DFT results

compound & space group & case & theory & result \\
\hline
K2NiF4-type Ca$_{2}$GeO$_{4}$ & - & uniaxial strain ∥ [110]: +1% & TPSS & energy relative to the unstrained cell 0.636 meV/atom; uniaxial stress, positive in tension 2.001 GPa \\
MoRh2Pt & Pmm2 & +0.75% uniaxial strain along [010] & MACE-MPA-0 (machine-learned potential) & energy relative to the unstrained cell 0.872 meV/atom; uniaxial stress, positive in tension 2.520 GPa \\
Sr$_{4}$NbSb$_{3}$O$_{14}$ & Cm & under biaxial strain of +2% in the (001) plane, other dimensions fixed & GGA-PBEsol & energy relative to the unstrained cell 10.12 meV/atom; mean in-plane stress, positive in tension 5.883 GPa \\
ordered WGe$_{0.75}$Si$_{1.25}$ & Cm & (010)-plane biaxial strain: +1.2% & PET-MAD-S 1.6 (machine-learned potential) & energy relative to the unstrained cell 5.636 meV/atom; mean in-plane stress, positive in tension 5.420 GPa \\
Pt$_{3}$Si & C2/m & (001)-plane biaxial strain: -0.75% & CHGNet 0.3.0 (machine-learned potential) & energy relative to the unstrained cell 0.645 meV/atom; mean in-plane stress, positive in tension -0.882 GPa \\
LaLuV2O8 & I-4m2 & -2.4% biaxial strain in the (100) plane, other dimensions held & r²SCAN & energy relative to the unstrained cell 20.41 meV/atom; mean in-plane stress, positive in tension -9.678 GPa \\
In2Al3PAs4 & Imm2 & +3% biaxial strain in the (001) plane & MACE-MPA-0+D3(BJ) (machine-learned potential) & energy relative to the unstrained cell 9.837 meV/atom; mean in-plane stress, positive in tension 2.115 GPa \\
Mg2AsP7 & P1 & -2% uniaxial strain along [001] & PET-OMAD-S (machine-learned potential) & energy relative to the unstrained cell 2.623 meV/atom; uniaxial stress, positive in tension -2.083 GPa \\
MgCdHg$_{2}$Se$_{4}$ & P3m1 & (0001)-plane biaxial strain: -3% & GGA-PBEsol & energy relative to the unstrained cell 13.12 meV/atom; mean in-plane stress, positive in tension -2.441 GPa \\
rhombohedral graphite (C) & R$\bar{3}$m & uniaxial strain ∥ [11$\bar{2}$0]: -0.5% & r2SCAN+rVV10 & energy relative to the unstrained cell 0.773 meV/atom; uniaxial stress, positive in tension -5.419 GPa \\
La$_{2}$Ni$_{4}$Sb$_{2}$CN & C2/m & +1.5% [010] uniaxial strain, lateral dimensions fixed & PET-OMAD-S (machine-learned potential) & energy relative to the unstrained cell 2.251 meV/atom; uniaxial stress, positive in tension 2.944 GPa \\
In8NAs7 & R3 & +3% shear strain between [1-100] and [0001] & PET-MAD-S 1.6 (machine-learned potential) & energy relative to the unstrained cell 1.900 meV/atom; shear stress 0.845 GPa \\
K4Li2AlGaP4 & I222 & -1.5% biaxial strain in the (001) plane & MACE-MPA-0+D3(BJ) (machine-learned potential) & energy relative to the unstrained cell 2.427 meV/atom; mean in-plane stress, positive in tension -1.201 GPa \\
BaGdS$_{2}$ & R$\bar{3}$m & (0001)-plane biaxial strain: -1.2% & PET-OMat-S (machine-learned potential) & energy relative to the unstrained cell 2.107 meV/atom; mean in-plane stress, positive in tension -1.050 GPa \\
Ca$_{2}$AsI & P3m1 & shear strain of +2.25% between the [0001] and [1$\bar{1}$00] directions & PET-MAD-S 1.6 (machine-learned potential) & energy relative to the unstrained cell -0.314 meV/atom; shear stress -0.109 GPa \\
CdHgS2 & R3m & +1.5% biaxial strain in the (10-10) plane, other dimensions held & mBEEF & energy relative to the unstrained cell 3.638 meV/atom; mean in-plane stress, positive in tension 1.768 GPa \\